DFT results

According to r2SCAN+rVV10, the (100) surface of CoCu4Al5 (C2/m) (15.0 Å film) has a work function of 4.23 eV.
According to r2SCAN+rVV10, TaMnNiRh5 (Pmmm) has a net magnetization of 0.49 Bohr magnetons per atom.
At the r2SCAN level, Cr substituting for Ta in α-Ta2C (P-3m1) (1 in 18) shows a density of electronic states g(E) within roughly 0.4 eV on either side of the Fermi level of 0.308 states/eV per atom.
At the TASK level, FePdSb4(010) surface (P21/c) (12.7 Å film) shows a work function of 4.08 eV.
According to r2SCAN, a neutral silver-on-aluminum antisite defect (site 4 of 4) in Ag5CuAl4 (Pm) (40-atom cell, from the pure elements) has an energy of formation of 0.22 eV.
At the r2SCAN level, Pb3Se2Te(110) surface (P2/m) (11.4 Å film) shows a VBM depth below vacuum of 4.81 eV.
At the r2SCAN level, Ta3W4Mo (R3) shows a density of electronic states g(E) within roughly 0.4 eV on either side of the Fermi level of 0.714 states/eV per atom.
According to r2SCAN+D3(BJ), a sheet of ScSb5Se6Te3 (Cm) (2 layers) has a cleaving energy of 0.39 J m-2.
At the HSE06 level, Y6PtZn5(010) surface (Cmmm) (22.3 Å film) shows a computed bandgap energy of 0.00 eV.
At the OFR2 level, a two-dimensional crystal of AlB7N4P4 (Cm) (1 layer) (remark: doubtful: it includes the strain energy of another functional's geometry) shows a heat of formation of -0.39 eV atom⁻¹.
At the PET-MAD-S 1.6 (machine-learned potential) level, RbKMgH4 (I4mm) (remark: without LO-TO splitting) shows a top zone-centre optical mode of 1083 cm-1.
According to r2SCAN, cobalt replacing platinum (site 1 of 3) in Zr3Pt4 (R-3) (1 in 16) has a ΔE_sub of 1.65 eV.
According to r2SCAN, Na2PtTe2(010) surface (Cmc21) (11.4 Å film) has a specific surface energy of 0.40 J m-2.
According to PET-OMAD-S (machine-learned potential), Zn2NBr(100) surface (Pna21) (6.2 Å film) has a specific surface energy of 0.50 J m-2.
According to PBEsol+D3(BJ), Ba2AgO6I (R-3) has a computed maximum bandgap in the neighbourhood of the Fermi energy of 0.577 eV and a computed E_LUMO − E_HOMO of 0.577 eV.
At the HISS level, NaYTl2Cl6(11-20) surface (R-3) (15.0 Å film) shows a computed bandgap energy of 5.11 eV.